Relaxed structures from a DFT study of a Ga vacancy near the interface of pseudomorphic Al0.5Ga0.5N on GaN(0001)

They can include metastable forms and reference structures, such as a clean host or a free molecule. Learned potentials proposed many of the starting structures, and made any amorphous part.

A periodic cell (Al40Ga119N160, charge -2, net moment 1 μB), relaxed in r2SCAN:
319
Lattice="12.7344 0 0 0 11.0283 0 0 0 25.6158" pbc="T T T"
N 0 1.839 0.729
N 3.181 1.837 0.682
N 6.368 1.84 0.728
N 9.547 1.838 0.685
N 1.588 4.596 0.671
N 4.777 4.597 0.726
N 7.955 4.595 0.684
N 11.141 4.596 0.731
N 3.183 7.354 0.715
N 6.364 7.353 0.683
N 9.55 7.355 0.732
N 12.732 7.352 0.672
N 1.593 10.112 0.727
N 4.773 10.11 0.681
N 7.959 10.112 0.73
N 11.137 10.11 0.685
Ga 1.596 0.922 1.344
Ga 4.768 0.917 1.331
Ga 7.962 0.923 1.346
Ga 11.136 0.917 1.334
Ga 0.006 3.682 1.339
Ga 3.175 3.676 1.325
Ga 6.369 3.681 1.345
Ga 9.544 3.674 1.334
Ga 1.586 6.432 1.321
Ga 4.775 6.439 1.338
Ga 7.951 6.431 1.334
Ga 11.149 6.438 1.34
Ga 3.187 9.191 1.337
Ga 6.36 9.188 1.332
Ga 9.554 9.195 1.347
Ga 12.729 9.186 1.326
N 1.593 0.921 3.301
N 4.773 0.919 3.294
N 7.96 0.921 3.304
N 11.139 0.919 3.296
N 0.001 3.679 3.299
N 3.18 3.676 3.29
N 6.368 3.678 3.302
N 9.547 3.676 3.296
N 1.589 6.433 3.288
N 4.776 6.436 3.298
N 7.956 6.433 3.296
N 11.144 6.436 3.3
N 3.185 9.192 3.298
N 6.364 9.19 3.295
N 9.551 9.193 3.304
N 12.731 9.19 3.291
Ga 3.184 1.841 3.931
Ga 6.365 1.838 3.931
Ga 9.551 1.839 3.935
Ga 12.733 1.839 3.928
Ga 1.592 4.598 3.929
Ga 4.772 4.596 3.926
Ga 7.958 4.596 3.934
Ga 11.142 4.596 3.928
Ga 0.001 7.353 3.93
Ga 3.181 7.352 3.925
Ga 6.366 7.353 3.932
Ga 9.55 7.352 3.93
Ga 1.59 10.109 3.926
Ga 4.774 10.11 3.932
Ga 7.957 10.11 3.932
Ga 11.144 10.11 3.933
N -0.001 1.839 5.885
N 3.184 1.839 5.886
N 6.367 1.838 5.887
N 9.55 1.838 5.89
N 1.592 4.596 5.885
N 4.775 4.596 5.884
N 7.959 4.596 5.889
N 11.142 4.596 5.886
N 0 7.353 5.886
N 3.183 7.353 5.883
N 6.367 7.354 5.888
N 9.55 7.353 5.887
N 1.591 10.11 5.884
N 4.776 10.11 5.887
N 7.958 10.11 5.888
N 11.143 10.11 5.889
Ga 1.591 0.92 6.524
Ga 4.775 0.92 6.527
Ga 7.958 0.919 6.529
Ga 11.143 0.92 6.527
Ga 0 3.677 6.525
Ga 3.184 3.677 6.524
Ga 6.366 3.677 6.526
Ga 9.551 3.677 6.527
Ga 1.592 6.434 6.524
Ga 4.774 6.434 6.525
Ga 7.959 6.434 6.527
Ga 11.143 6.434 6.525
Ga 0.001 9.191 6.526
Ga 3.183 9.191 6.525
Ga 6.367 9.191 6.527
Ga 9.55 9.191 6.527
N 1.592 0.92 8.475
N 4.776 0.92 8.477
N 7.959 0.919 8.483
N 11.142 0.919 8.478
N 0 3.676 8.477
N 3.184 3.677 8.473
N 6.368 3.676 8.478
N 9.55 3.675 8.477
N 1.593 6.435 8.473
N 4.776 6.435 8.476
N 7.959 6.433 8.478
N 11.143 6.435 8.478
N 0.001 9.191 8.477
N 3.184 9.191 8.477
N 6.368 9.191 8.478
N 9.55 9.191 8.481
Ga 0 1.838 9.123
Ga 3.184 1.84 9.121
Ga 6.365 1.838 9.126
Ga 9.552 1.839 9.124
Ga 1.594 4.598 9.12
Ga 4.774 4.596 9.122
Ga 7.96 4.596 9.123
Ga 11.141 4.594 9.12
Ga 0.004 7.353 9.122
Ga 3.183 7.353 9.124
Ga 6.368 7.353 9.123
Ga 9.55 7.352 9.124
Ga 1.592 10.111 9.123
Ga 4.776 10.111 9.123
Ga 7.957 10.108 9.128
Ga 11.144 10.11 9.122
N 3.186 1.839 11.064
N 6.366 1.837 11.076
N 9.554 1.838 11.072
N 12.733 1.835 11.07
N 1.595 4.598 11.062
N 4.776 4.594 11.065
N 7.962 4.596 11.07
N 11.137 4.593 11.065
N 0.006 7.353 11.067
N 3.183 7.353 11.068
N 6.372 7.355 11.067
N 9.549 7.351 11.074
N 1.591 10.113 11.069
N 4.78 10.112 11.067
N 7.958 10.107 11.079
N 11.144 10.111 11.069
Ga 1.595 0.924 11.721
Ga 4.771 0.919 11.73
Ga 7.96 0.919 11.717
Ga 11.145 0.918 11.73
Ga 0.003 3.679 11.711
Ga 3.184 3.678 11.726
Ga 6.366 3.679 11.717
Ga 9.55 3.676 11.727
Ga 1.6 6.431 11.738
Ga 4.775 6.434 11.72
Ga 7.956 6.433 11.728
Ga 11.147 6.431 11.707
Ga 0.004 9.191 11.72
Ga 3.185 9.19 11.721
Ga 6.362 9.188 11.73
Ga 9.555 9.19 11.719
N 0.02 3.695 13.638
N 4.815 6.447 13.646
N 11.176 6.446 13.647
N 3.214 9.221 13.647
N 1.624 0.949 13.664
N 4.746 0.906 13.683
N 7.992 0.933 13.663
N 11.113 0.898 13.686
N 3.164 3.661 13.664
N 6.404 3.694 13.66
N 9.519 3.655 13.685
N 1.569 6.414 13.681
N 7.933 6.414 13.684
N 6.336 9.171 13.688
N 9.587 9.204 13.665
N 12.71 9.177 13.671
Ga 6.367 1.841 14.291
Al 9.554 1.834 14.275
Ga 0.006 1.855 14.303
Al 3.184 1.855 14.29
Al 1.591 4.595 14.319
Ga 4.771 4.604 14.292
Al 7.96 4.594 14.276
Ga 11.154 4.594 14.289
Al 0.023 7.343 14.25
Al 6.359 7.345 14.284
Ga 9.562 7.344 14.292
Ga 1.604 10.114 14.29
Al 4.768 10.109 14.286
Ga 7.961 10.104 14.293
Al 11.153 10.104 14.279
Ga 3.183 7.352 14.365
N 1.536 4.388 16.108
N 12.502 7.448 16.101
N 3.173 1.811 16.175
N 9.514 1.812 16.167
N 6.412 1.866 16.244
N 4.815 4.615 16.24
N 7.931 4.57 16.168
N 11.162 4.597 16.243
N 6.378 7.325 16.171
N 9.583 7.357 16.247
N 3.386 7.482 16.203
N 1.632 10.141 16.242
N 4.772 10.135 16.172
N 7.997 10.123 16.246
N 11.109 10.084 16.17
N 0.003 1.823 16.253
Al 1.605 0.937 16.804
Ga 4.774 0.931 16.816
Al 7.963 0.919 16.808
Ga 11.131 0.903 16.817
Al 0.03 3.681 16.806
Ga 3.132 3.723 16.803
Al 6.365 3.688 16.808
Ga 9.543 3.663 16.814
Ga 7.955 6.422 16.818
Al 11.138 6.401 16.839
Al 4.756 6.457 16.798
Ga 0.028 9.201 16.837
Al 3.21 9.179 16.799
Ga 6.35 9.177 16.804
Al 9.563 9.181 16.81
N 1.626 0.945 18.706
N 7.993 0.938 18.706
N 0.022 3.686 18.713
N 6.404 3.699 18.706
N 11.167 6.448 18.721
N 4.821 6.454 18.704
N 3.225 9.232 18.705
N 9.585 9.207 18.707
N 4.75 0.908 18.783
N 11.101 0.897 18.781
N 3.155 3.66 18.778
N 9.515 3.655 18.778
N 7.929 6.412 18.782
N 6.337 9.172 18.773
N 12.7 9.184 18.785
N 1.541 6.425 18.995
Ga 0.008 1.846 19.334
Al 3.179 1.849 19.33
Ga 6.372 1.849 19.337
Al 9.544 1.835 19.34
Al 1.584 4.63 19.309
Ga 4.769 4.61 19.326
Al 7.952 4.592 19.339
Ga 11.159 4.595 19.343
Al 0.018 7.341 19.34
Ga 3.147 7.34 19.266
Al 6.354 7.347 19.333
Ga 9.558 7.352 19.345
Ga 1.608 10.113 19.335
Al 4.768 10.109 19.333
Ga 7.963 10.11 19.334
Al 11.139 10.106 19.342
N 3.15 1.813 21.234
N 9.51 1.82 21.237
N 1.552 4.538 21.247
N 7.921 4.575 21.238
N 6.335 7.334 21.235
N 4.745 10.095 21.235
N 11.097 10.094 21.239
N 0.024 1.848 21.309
N 6.4 1.86 21.308
N 4.807 4.614 21.305
N 11.168 4.613 21.314
N 3.237 7.387 21.308
N 9.57 7.372 21.313
N 12.656 7.356 21.262
N 1.621 10.13 21.309
N 7.989 10.13 21.305
Ga 1.582 6.431 21.762
Al 1.595 0.921 21.862
Ga 4.765 0.915 21.858
Al 7.96 0.923 21.866
Ga 11.13 0.915 21.864
Al 0.005 3.674 21.866
Ga 3.17 3.671 21.855
Al 6.365 3.683 21.864
Ga 9.54 3.673 21.865
Al 4.771 6.443 21.855
Ga 7.943 6.43 21.864
Al 11.138 6.44 21.874
Al 3.19 9.187 21.856
Ga 6.355 9.185 21.859
Al 9.551 9.193 21.868
Ga 12.72 9.19 21.867
N 1.626 0.944 23.766
N 4.741 0.901 23.829
N 7.993 0.94 23.767
N 11.103 0.9 23.832
N 0.028 3.694 23.77
N 3.152 3.655 23.83
N 6.403 3.697 23.766
N 9.511 3.655 23.833
N 1.553 6.414 23.795
N 7.921 6.413 23.832
N 4.814 6.453 23.764
N 11.168 6.452 23.775
N 3.218 9.218 23.765
N 6.332 9.171 23.829
N 9.584 9.212 23.769
N 12.697 9.179 23.836
Ga 0.003 1.842 24.386
Al 3.18 1.84 24.393
Ga 6.369 1.842 24.385
Al 9.545 1.837 24.397
Al 1.588 4.604 24.372
Ga 4.777 4.6 24.381
Al 7.953 4.594 24.397
Ga 11.144 4.597 24.387
Al 0.003 7.348 24.374
Ga 3.176 7.351 24.358
Al 6.36 7.351 24.394
Ga 9.552 7.355 24.389
Ga 1.596 10.114 24.383
Al 4.77 10.109 24.392
Ga 7.96 10.112 24.387
Al 11.138 10.109 24.398

A periodic cell (Al40Ga119N160, charge -2, net moment 1 μB), relaxed in r2SCAN:
319
Lattice="12.7344 0 0 0 11.0283 0 0 0 25.6158" pbc="T T T"
N 0 1.84 0.721
N 3.18 1.838 0.675
N 6.367 1.84 0.724
N 9.547 1.838 0.679
N 1.589 4.596 0.67
N 4.776 4.597 0.72
N 7.956 4.595 0.679
N 11.143 4.597 0.721
N 3.183 7.354 0.715
N 6.364 7.352 0.676
N 9.551 7.354 0.722
N 12.732 7.352 0.67
N 1.592 10.111 0.719
N 4.772 10.109 0.676
N 7.959 10.111 0.725
N 11.139 10.109 0.676
Ga 1.596 0.922 1.34
Ga 4.768 0.917 1.329
Ga 7.963 0.923 1.344
Ga 11.137 0.917 1.329
Ga 0.005 3.681 1.339
Ga 3.176 3.675 1.327
Ga 6.37 3.68 1.343
Ga 9.545 3.674 1.33
Ga 1.585 6.431 1.325
Ga 4.777 6.437 1.339
Ga 7.952 6.431 1.33
Ga 11.148 6.437 1.34
Ga 3.187 9.193 1.339
Ga 6.36 9.188 1.33
Ga 9.555 9.194 1.343
Ga 12.729 9.187 1.326
N 1.592 0.921 3.296
N 4.772 0.918 3.291
N 7.959 0.921 3.3
N 11.139 0.918 3.29
N 0.001 3.678 3.296
N 3.18 3.676 3.288
N 6.367 3.678 3.299
N 9.547 3.676 3.291
N 1.588 6.433 3.287
N 4.775 6.435 3.296
N 7.955 6.433 3.291
N 11.143 6.435 3.296
N 3.184 9.192 3.296
N 6.363 9.19 3.291
N 9.551 9.192 3.299
N 12.731 9.19 3.288
Ga 3.183 1.84 3.932
Ga 6.364 1.838 3.93
Ga 9.55 1.839 3.934
Ga 12.732 1.839 3.928
Ga 1.591 4.597 3.931
Ga 4.772 4.596 3.929
Ga 7.958 4.596 3.933
Ga 11.141 4.596 3.929
Ga 0 7.354 3.931
Ga 3.181 7.353 3.928
Ga 6.366 7.353 3.933
Ga 9.549 7.352 3.93
Ga 1.589 10.109 3.928
Ga 4.774 10.11 3.933
Ga 7.956 10.109 3.931
Ga 11.143 10.11 3.933
N 3.182 1.839 5.885
N 6.365 1.838 5.886
N 9.549 1.838 5.887
N 12.732 1.839 5.883
N 1.59 4.596 5.884
N 4.773 4.596 5.884
N 7.957 4.596 5.887
N 11.141 4.596 5.884
N -0.001 7.353 5.884
N 3.181 7.353 5.882
N 6.365 7.353 5.887
N 9.549 7.353 5.885
N 1.59 10.11 5.883
N 4.774 10.11 5.887
N 7.957 10.109 5.886
N 11.141 10.11 5.886
Ga 1.589 0.919 6.528
Ga 4.773 0.919 6.529
Ga 7.957 0.919 6.53
Ga 11.142 0.92 6.529
Ga 3.181 3.677 6.528
Ga 6.364 3.677 6.529
Ga 9.549 3.677 6.528
Ga 12.733 3.677 6.528
Ga 1.59 6.434 6.528
Ga 4.772 6.434 6.529
Ga 7.957 6.434 6.529
Ga 11.141 6.434 6.528
Ga -0.001 9.191 6.529
Ga 3.181 9.19 6.529
Ga 6.365 9.191 6.53
Ga 9.549 9.191 6.529
N 1.589 0.92 8.478
N 4.773 0.919 8.478
N 7.956 0.918 8.482
N 11.141 0.919 8.478
N 3.181 3.677 8.476
N 6.364 3.676 8.479
N 9.548 3.676 8.477
N 12.733 3.676 8.478
N 1.59 6.434 8.473
N 4.772 6.434 8.478
N 7.957 6.434 8.478
N 11.141 6.434 8.478
N 3.181 9.19 8.479
N 6.365 9.191 8.479
N 9.548 9.191 8.48
N 12.733 9.191 8.477
Ga 3.181 1.84 9.126
Ga 6.363 1.838 9.128
Ga 9.551 1.839 9.126
Ga 12.732 1.839 9.128
Ga 1.591 4.599 9.129
Ga 4.771 4.596 9.128
Ga 7.958 4.596 9.125
Ga 11.14 4.595 9.126
Ga 0.002 7.353 9.129
Ga 3.178 7.351 9.133
Ga 6.364 7.352 9.127
Ga 9.549 7.351 9.128
Ga 1.589 10.11 9.13
Ga 4.772 10.109 9.128
Ga 7.956 10.107 9.13
Ga 11.143 10.109 9.127
N 3.183 1.841 11.069
N 6.362 1.836 11.077
N 9.551 1.838 11.071
N 12.73 1.837 11.074
N 1.592 4.6 11.068
N 4.771 4.595 11.071
N 7.959 4.596 11.07
N 11.137 4.593 11.069
N 0.003 7.353 11.068
N 3.176 7.351 11.074
N 6.366 7.353 11.071
N 9.546 7.351 11.075
N 1.588 10.111 11.074
N 4.775 10.11 11.072
N 7.954 10.106 11.08
N 11.143 10.11 11.07
Ga 1.591 0.921 11.725
Ga 4.767 0.918 11.731
Ga 7.958 0.919 11.718
Ga 11.142 0.917 11.733
Ga 0.002 3.681 11.722
Ga 3.177 3.68 11.736
Ga 6.363 3.68 11.718
Ga 9.549 3.677 11.729
Ga 4.767 6.435 11.73
Ga 7.955 6.433 11.731
Ga 11.148 6.434 11.722
Ga 0 9.186 11.737
Ga 3.179 9.186 11.732
Ga 6.359 9.187 11.733
Ga 9.554 9.188 11.723
Ga 1.589 6.433 11.76
N 1.621 0.948 13.666
N 4.743 0.903 13.684
N 7.988 0.933 13.663
N 11.108 0.901 13.685
N 0.022 3.698 13.651
N 3.158 3.662 13.676
N 6.4 3.692 13.661
N 9.515 3.655 13.684
N 1.556 6.415 13.697
N 4.803 6.448 13.658
N 7.926 6.414 13.684
N 11.171 6.446 13.651
N 3.209 9.213 13.66
N 6.332 9.17 13.69
N 9.583 9.204 13.666
N 12.706 9.18 13.678
Ga 6.364 1.839 14.288
Al 9.55 1.837 14.275
Ga 0.001 1.854 14.303
Al 3.18 1.851 14.289
Al 1.587 4.606 14.344
Ga 4.768 4.603 14.292
Al 7.957 4.595 14.274
Ga 11.15 4.601 14.292
Al 0.007 7.348 14.345
Al 6.355 7.344 14.284
Ga 9.564 7.344 14.302
Ga 1.593 10.111 14.296
Al 4.763 10.105 14.285
Ga 7.959 10.103 14.292
Al 11.15 10.104 14.288
Ga 3.159 7.343 14.386
N 1.551 4.389 16.142
N 12.538 7.425 16.143
N 3.174 1.799 16.175
N 9.504 1.825 16.167
N 6.407 1.863 16.243
N 4.817 4.609 16.244
N 7.925 4.571 16.167
N 11.159 4.606 16.245
N 6.367 7.322 16.172
N 3.381 7.472 16.235
N 1.622 10.142 16.246
N 4.765 10.126 16.173
N 7.986 10.125 16.247
N 11.085 10.115 16.173
N 12.732 1.83 16.253
N 9.548 7.359 16.252
Al 1.595 0.931 16.796
Ga 4.774 0.923 16.808
Al 7.961 0.92 16.802
Ga 11.121 0.909 16.807
Al 0.023 3.686 16.795
Ga 3.144 3.699 16.791
Al 6.368 3.683 16.802
Ga 9.544 3.675 16.804
Ga 7.95 6.423 16.81
Al 4.764 6.451 16.793
Al 11.167 6.45 16.795
Ga -0.001 9.152 16.79
Al 3.195 9.183 16.792
Ga 6.347 9.173 16.797
Al 9.56 9.183 16.797
N 1.625 0.947 18.703
N 7.992 0.938 18.703
N 0.017 3.684 18.709
N 6.405 3.695 18.704
N 4.828 6.447 18.707
N 11.157 6.447 18.709
N 3.222 9.236 18.706
N 9.581 9.208 18.703
N 4.752 0.905 18.78
N 11.098 0.903 18.78
N 3.165 3.648 18.776
N 9.512 3.656 18.775
N 7.925 6.409 18.781
N 6.335 9.169 18.773
N 12.695 9.193 18.775
N 1.562 6.419 18.977
Ga 0 1.839 19.324
Al 3.183 1.836 19.324
Ga 6.374 1.845 19.331
Al 9.542 1.838 19.332
Al 1.588 4.563 19.287
Ga 4.779 4.6 19.323
Al 7.953 4.592 19.333
Ga 11.148 4.6 19.325
Al 6.364 7.347 19.329
Ga 3.208 7.371 19.266
Ga 9.552 7.353 19.328
Al 12.703 7.37 19.287
Ga 1.596 10.117 19.318
Al 4.774 10.112 19.328
Ga 7.964 10.11 19.325
Al 11.134 10.111 19.325
N 3.148 1.815 21.229
N 9.511 1.819 21.233
N 1.554 4.564 21.216
N 7.922 4.574 21.234
N 6.334 7.334 21.232
N 12.687 7.338 21.216
N 4.744 10.092 21.231
N 11.101 10.091 21.23
N 0.027 1.853 21.301
N 6.399 1.858 21.304
N 4.808 4.613 21.301
N 11.169 4.612 21.302
N 3.222 7.376 21.284
N 9.576 7.372 21.303
N 1.622 10.13 21.299
N 7.989 10.129 21.3
Al 0.002 3.678 21.849
Ga 3.173 3.672 21.845
Ga 1.584 6.431 21.816
Al 4.775 6.438 21.848
Al 3.186 9.191 21.846
Ga 12.725 9.186 21.844
Al 1.594 0.921 21.855
Ga 4.766 0.915 21.855
Al 7.961 0.922 21.861
Ga 11.132 0.914 21.855
Al 6.369 3.68 21.861
Ga 9.541 3.672 21.858
Ga 7.949 6.429 21.857
Al 11.144 6.437 21.851
Ga 6.358 9.186 21.855
Al 9.552 9.193 21.858
N 1.627 0.941 23.759
N 4.74 0.9 23.824
N 7.993 0.94 23.763
N 11.106 0.9 23.824
N 0.034 3.698 23.755
N 3.148 3.657 23.819
N 6.402 3.697 23.763
N 9.514 3.656 23.826
N 1.555 6.414 23.804
N 7.923 6.413 23.826
N 4.81 6.455 23.755
N 11.177 6.455 23.756
N 3.219 9.213 23.754
N 6.332 9.171 23.824
N 9.585 9.212 23.761
N 12.698 9.172 23.818
Ga 0.004 1.842 24.378
Al 3.179 1.839 24.387
Ga 6.37 1.841 24.382
Al 9.547 1.837 24.392
Al 1.588 4.598 24.379
Ga 4.777 4.6 24.377
Al 7.955 4.594 24.392
Ga 11.147 4.599 24.377
Al -0.001 7.351 24.379
Ga 3.183 7.354 24.369
Al 6.362 7.351 24.389
Ga 9.555 7.355 24.38
Ga 1.595 10.112 24.375
Al 4.77 10.108 24.388
Ga 7.962 10.112 24.383
Al 11.14 10.108 24.388

A periodic cell (Al40Ga119N160, charge -1), relaxed in r2SCAN:
319
Lattice="12.7344 0 0 0 11.0283 0 0 0 25.6158" pbc="T T T"
N 0.002 1.839 0.725
N 3.182 1.837 0.679
N 6.37 1.839 0.726
N 9.549 1.837 0.681
N 1.59 4.595 0.673
N 4.778 4.596 0.724
N 7.958 4.594 0.681
N 11.144 4.596 0.725
N -0.001 7.351 0.673
N 3.185 7.353 0.718
N 6.366 7.351 0.68
N 9.553 7.353 0.726
N 1.594 10.11 0.723
N 4.774 10.108 0.679
N 7.961 10.11 0.726
N 11.141 10.108 0.679
Ga 1.597 0.922 1.344
Ga 4.77 0.916 1.333
Ga 7.964 0.922 1.347
Ga 11.138 0.916 1.333
Ga 0.007 3.68 1.342
Ga 3.177 3.674 1.33
Ga 6.372 3.679 1.346
Ga 9.546 3.673 1.334
Ga 1.587 6.43 1.328
Ga 4.779 6.437 1.342
Ga 7.954 6.43 1.334
Ga 11.15 6.437 1.343
Ga 3.189 9.192 1.342
Ga 6.362 9.187 1.333
Ga 9.557 9.193 1.346
Ga 12.73 9.186 1.33
N 1.593 0.92 3.3
N 4.773 0.918 3.293
N 7.96 0.92 3.302
N 11.14 0.918 3.293
N 0.002 3.677 3.299
N 3.181 3.675 3.291
N 6.368 3.677 3.301
N 9.548 3.675 3.293
N 1.589 6.432 3.289
N 4.776 6.434 3.299
N 7.956 6.432 3.293
N 11.144 6.434 3.299
N 3.185 9.191 3.298
N 6.365 9.189 3.293
N 9.552 9.191 3.301
N 12.732 9.189 3.291
Ga -0.001 1.838 3.928
Ga 3.184 1.839 3.932
Ga 6.365 1.837 3.93
Ga 9.551 1.838 3.933
Ga 1.592 4.596 3.931
Ga 4.773 4.595 3.928
Ga 7.959 4.596 3.933
Ga 11.142 4.595 3.928
Ga 0.001 7.352 3.931
Ga 3.182 7.352 3.927
Ga 6.367 7.353 3.933
Ga 9.55 7.351 3.929
Ga 1.591 10.108 3.928
Ga 4.775 10.109 3.933
Ga 7.957 10.108 3.93
Ga 11.144 10.109 3.933
N 3.183 1.838 5.887
N 6.366 1.837 5.887
N 9.549 1.837 5.888
N 12.733 1.838 5.885
N 1.591 4.595 5.886
N 4.774 4.595 5.885
N 7.958 4.595 5.888
N 11.141 4.595 5.885
N -0.001 7.352 5.886
N 3.182 7.352 5.884
N 6.366 7.352 5.888
N 9.549 7.352 5.886
N 1.59 10.109 5.885
N 4.774 10.109 5.888
N 7.957 10.109 5.887
N 11.142 10.109 5.888
Ga 1.59 0.918 6.523
Ga 4.774 0.919 6.525
Ga 7.957 0.918 6.526
Ga 11.142 0.919 6.524
Ga 3.182 3.676 6.524
Ga 6.365 3.676 6.524
Ga 9.549 3.676 6.524
Ga 12.733 3.676 6.523
Ga 1.591 6.433 6.523
Ga 4.773 6.433 6.524
Ga 7.957 6.433 6.525
Ga 11.141 6.433 6.524
Ga -0.001 9.19 6.524
Ga 3.182 9.19 6.524
Ga 6.366 9.19 6.526
Ga 9.549 9.19 6.524
N 1.589 0.919 8.477
N 4.773 0.919 8.478
N 7.956 0.918 8.482
N 11.14 0.919 8.477
N 3.181 3.676 8.476
N 6.364 3.675 8.479
N 9.547 3.675 8.476
N 12.732 3.675 8.477
N 1.59 6.433 8.474
N 4.772 6.433 8.478
N 7.956 6.433 8.477
N 11.14 6.433 8.478
N 3.181 9.19 8.478
N 6.365 9.19 8.478
N 9.548 9.19 8.479
N 12.733 9.19 8.476
Ga 3.182 1.839 9.117
Ga 6.363 1.837 9.121
Ga 9.55 1.838 9.118
Ga 12.732 1.837 9.119
Ga 1.591 4.597 9.117
Ga 4.772 4.595 9.118
Ga 7.957 4.595 9.117
Ga 11.138 4.593 9.115
Ga 0 7.352 9.117
Ga 3.179 7.351 9.121
Ga 6.365 7.352 9.118
Ga 9.547 7.351 9.119
Ga 1.589 10.109 9.119
Ga 4.774 10.109 9.119
Ga 7.955 10.107 9.122
Ga 11.142 10.109 9.117
N 3.183 1.839 11.066
N 6.362 1.836 11.075
N 9.55 1.837 11.069
N 12.729 1.835 11.071
N 1.591 4.598 11.065
N 4.771 4.594 11.069
N 7.958 4.595 11.068
N 11.134 4.591 11.065
N 0.001 7.352 11.066
N 3.177 7.351 11.071
N 6.366 7.353 11.068
N 9.544 7.35 11.071
N 1.588 10.11 11.07
N 4.775 10.11 11.069
N 7.954 10.106 11.077
N 11.141 10.11 11.066
Ga 1.59 0.921 11.712
Ga 4.768 0.918 11.721
Ga 7.957 0.918 11.709
Ga 11.139 0.916 11.721
Ga 3.179 3.677 11.718
Ga 6.364 3.678 11.709
Ga 9.546 3.674 11.719
Ga 12.732 3.677 11.704
Ga 1.589 6.433 11.73
Ga 4.77 6.434 11.712
Ga 7.953 6.431 11.72
Ga 11.141 6.431 11.702
Ga 3.181 9.189 11.713
Ga 6.36 9.187 11.722
Ga 9.551 9.188 11.71
Ga 12.732 9.19 11.716
N 0.02 3.696 13.642
N 11.166 6.443 13.64
N 1.62 0.945 13.66
N 4.74 0.903 13.681
N 7.987 0.933 13.659
N 11.108 0.899 13.681
N 3.155 3.662 13.669
N 6.396 3.693 13.657
N 9.513 3.654 13.68
N 1.557 6.417 13.687
N 4.803 6.448 13.651
N 7.923 6.413 13.68
N 3.21 9.213 13.653
N 6.332 9.171 13.684
N 9.582 9.204 13.66
N 12.706 9.179 13.667
Al 3.179 1.849 14.275
Ga 6.364 1.838 14.28
Al 9.549 1.835 14.267
Ga 12.733 1.848 14.287
Al 1.583 4.601 14.288
Ga 4.769 4.6 14.282
Al 7.955 4.594 14.267
Ga 11.143 4.596 14.279
Ga 3.167 7.347 14.329
Al 6.357 7.348 14.27
Ga 9.557 7.345 14.283
Al 12.731 7.35 14.28
Ga 1.593 10.111 14.282
Al 4.768 10.108 14.274
Ga 7.959 10.105 14.282
Al 11.148 10.104 14.272
N 1.544 4.374 16.11
N 12.511 7.43 16.104
N 0.007 1.835 16.242
N 3.162 1.812 16.167
N 9.509 1.817 16.161
N 6.404 1.86 16.237
N 4.812 4.609 16.238
N 7.923 4.571 16.162
N 11.157 4.602 16.236
N 6.357 7.331 16.164
N 9.558 7.361 16.238
N 3.407 7.482 16.198
N 1.624 10.136 16.238
N 4.765 10.122 16.166
N 7.991 10.124 16.239
N 11.099 10.101 16.164
Al 1.594 0.93 16.799
Ga 4.774 0.927 16.811
Al 7.962 0.918 16.802
Ga 11.125 0.908 16.81
Ga 3.16 3.697 16.809
Al 6.37 3.679 16.803
Ga 9.538 3.667 16.806
Al 12.731 3.677 16.809
Al 4.782 6.43 16.813
Ga 7.951 6.418 16.813
Al 11.148 6.423 16.81
Ga 0.009 9.168 16.807
Al 3.196 9.206 16.808
Ga 6.356 9.182 16.803
Al 9.56 9.185 16.799
N 1.627 0.943 18.699
N 7.994 0.937 18.698
N 0.025 3.689 18.705
N 6.405 3.695 18.7
N 4.826 6.448 18.707
N 11.17 6.447 18.704
N 3.225 9.227 18.704
N 9.586 9.207 18.698
N 4.75 0.904 18.774
N 11.104 0.899 18.773
N 3.161 3.652 18.772
N 9.516 3.655 18.77
N 7.929 6.41 18.774
N 6.338 9.17 18.769
N 12.702 9.182 18.77
N 1.573 6.42 18.96
Ga 0.006 1.841 19.332
Al 3.181 1.837 19.331
Ga 6.377 1.844 19.336
Al 9.545 1.835 19.335
Al 1.591 4.595 19.307
Ga 4.781 4.6 19.335
Al 7.955 4.59 19.337
Ga 11.152 4.598 19.336
Al 6.366 7.348 19.336
Al 0.002 7.351 19.307
Ga 3.188 7.356 19.295
Ga 9.56 7.353 19.334
Ga 1.601 10.114 19.331
Al 4.775 10.11 19.334
Ga 7.968 10.111 19.331
Al 11.14 10.105 19.331
N 3.151 1.814 21.229
N 9.514 1.817 21.23
N 1.558 4.556 21.231
N 7.924 4.573 21.232
N 6.338 7.333 21.232
N 12.685 7.34 21.23
N 4.747 10.092 21.23
N 11.105 10.089 21.228
N 0.029 1.851 21.3
N 6.402 1.857 21.302
N 4.81 4.612 21.302
N 11.172 4.611 21.302
N 3.232 7.38 21.302
N 9.58 7.37 21.301
N 1.625 10.129 21.299
N 7.992 10.128 21.298
Ga 1.588 6.429 21.816
Al 1.597 0.921 21.862
Ga 4.769 0.915 21.862
Al 7.964 0.921 21.865
Ga 11.133 0.912 21.861
Al 0.004 3.675 21.86
Ga 3.176 3.669 21.858
Al 6.372 3.679 21.866
Ga 9.543 3.67 21.864
Al 4.782 6.438 21.86
Ga 7.952 6.428 21.863
Al 11.146 6.436 21.861
Al 3.192 9.193 21.858
Ga 6.361 9.185 21.862
Al 9.556 9.192 21.863
Ga 12.727 9.186 21.857
N 1.629 0.941 23.761
N 4.743 0.9 23.825
N 7.996 0.939 23.762
N 11.108 0.899 23.825
N 0.035 3.696 23.76
N 3.152 3.655 23.824
N 6.405 3.696 23.763
N 9.516 3.655 23.826
N 1.558 6.413 23.805
N 7.926 6.412 23.826
N 4.815 6.453 23.761
N 11.178 6.453 23.761
N 3.221 9.214 23.76
N 6.335 9.17 23.825
N 9.587 9.211 23.762
N 12.701 9.172 23.823
Ga 0.006 1.841 24.385
Al 3.182 1.837 24.394
Ga 6.373 1.841 24.388
Al 9.549 1.836 24.396
Al 1.59 4.598 24.384
Ga 4.781 4.598 24.385
Al 7.957 4.593 24.397
Ga 11.148 4.598 24.385
Al 0.002 7.349 24.384
Ga 3.185 7.353 24.374
Al 6.365 7.35 24.395
Ga 9.557 7.355 24.387
Ga 1.598 10.112 24.383
Al 4.774 10.108 24.394
Ga 7.965 10.111 24.388
Al 11.141 10.107 24.394
